Computed values

crystal  space group  system  theory  remark  result
NiCp(NO) adsorbed on Si-terminated NiSi2(111) precovered with 15.6 Ni per nm²  -  periodic surface cell of 1.15 square nanometres  r2SCAN+rVV10//rev-vdW-DF2  the same calculation in rev-vdW-DF2 missed its lab check on clean surfaces; it binds differently on the clean surface  change in adsorbate binding energy from the clean surface (positive = weakened, negative = strengthened) -1.19 eV
hydrogen interstitial in low-density a-InGaZnO4 with a density of 5.24 g cm⁻³  -  168-atom model no. 6, E_F = E_CBM, chemical potential from ½H2  DD-PBE0  a learned potential made the glass; not checked against measurements  minimum formation energy among the sites for charge +1 -0.35 eV
MoSi2(s) formation via Mo(C6H6)2(g) + 8 SiHCl3(g) → MoSi2(s) + 2 C6H6(g) + 6 SiCl4(g) + 4 H2(g)  -  -  rev-vdW-DF2  this method missed its lab check, putting depositions too far uphill  electronic energy of reaction -2.87 eV; reaction free energy at 200 °C with each gas at 1 bar -4.16 eV; reaction free energy at 300 °C with each gas at 1 bar -4.40 eV; reaction free energy at 400 °C with each gas at 1 bar -4.63 eV
the gas-phase protolysis Ru(CH3)Cp(CO)2 + HCOOH → Ru(HCOO)Cp(CO)2 + CH4  -  -  ωB97X-D3(BJ)  -  reacting Ru-C bond length in reactant 1 2.12 Å; Mayer bond order of the first reactant's reacting ruthenium–carbon bond 0.94; net charge on the Ru atom in reactant 1 by Hirshfeld partitioning 0.33 e; length of the reacting H–O bond in the second reactant 0.97 Å; Mayer bond order in reactant 2 of the H–O bond involved in the reaction 0.95
bare Ir(111)  -  ordered monolayer of the alcohol C4H10O (R-OH → RO* + ½ H2, R = butyl), 4.49 molecules per nm², 2 per cell  optB88-vdW on rev-vdW-DF2 geometries  not checked against measurements; a thicker slab probably binds a little more strongly  average reaction energy per adsorbate (uncoated surface and gas as reference, negative = favourable) -0.42 eV
tantalum monoarsenide  I4_1md  freestanding 2.34-nm-thick (001)-oriented thin film, 16 atomic planes, top and bottom surfaces differ, upper one terminated by Ta  RPBE on rescaled r2SCAN geometries  a lower magnetic state may have been missed; the relaxation wasn't fully converged  largest local magnetic moment on any atom 0.67 Bohr magnetons; lowest signed atom-resolved magnetic moment (positive along the largest moment) -0.01 Bohr magnetons; sum of local magnetic moments per 16-atom cell 0.69 Bohr magnetons
Si(100)-(2×1), with one Cl on each dimer atom  -  etch step (*Si)2(*SiCl)SiCl + HCl(g) → (*Si)(*SiCl)SiCl2 + *SiH (HCl breaking the Si-Si back bond; doped with As; As in place of a subsurface Si, two bonds from the site), 1.18 nm² cell  r2SCAN+rVV10  a state is metallic, and so sensitive to the k-mesh; for very heavy doping, and the dopant's effect is uncertain by about 0.1 eV; other bonds change too; the product probably lies well above its usual form  ΔZPE of reaction, from isolated reactants to product 0.07 eV
3C-carborundum  -  manganese replacing silicon (Mn_Si), 3C polytype, charge 0, spin 3/2, about Cs symmetry, nucleus: Si with 4 C at 1.88 to 1.89 Å, 3.08 Å from the atom with the most spin, mean of 2 alike  r2SCAN on HSE06 geometries  the isotropic part lacks core polarization  ²⁹Si Fermi contact term -10.0 MHz; ²⁹Si anisotropic hyperfine parameter b (with A∥ = a + 2b) -0.75 MHz
sinoite (disilicon dinitride oxide)  -  iron replacing silicon (Fe_Si), net spin moment: 3 μB for charge +1, 4 μB for charge 0  r2SCAN  the spin is unsure; from an extrapolated curve; such barriers missed their lab check, and real ones can be far lower  classical activation energy for hole capture at charge 0, from the CC diagram 0.10 eV; Marcus-theory energy barrier to hole capture, initial charge 0 0.11 eV
perovskite phase of PbTiO3  -  (110) film at -2% biaxial strain, space group Pm, pseudocubic axes a ≤ b, single domain at 0 K and fixed strain  PBEsol  the same calculation in r2SCAN+rVV10 missed its lab check; the cell is polar, so this may be a frozen ferroelectric's response  large-signal out-of-plane permittivity over ±1 MV/cm 72.4; out-of-plane induced polarization at 1 MV/cm (stiffer sense) 5.27 μC cm⁻²; out-of-plane W_st at 1 MV/cm (stiffer field polarity) 2.52 J/cm³
gas-phase insertion WH2Cp2 + SiF2 → WH(SiHF2)Cp2  -  -  PBE0-D3(BJ)//ωB97X-D3(BJ)  the same calculation in ωB97M-V missed its lab check on transition metals' reaction enthalpies  enthalpy of reaction at 298 K -203.2 kJ/mol
zinc-blende boron monophosphide  -  scandium replacing boron (Sc_B), μ_i = μ_i(pure element) for every species  HSE06  not converged with the cell's size; a hybrid suits this metal reservoir poorly; not checked against measurements  defect formation energy ΔH_D,q (q = +2, E_F = E_V) 3.21 eV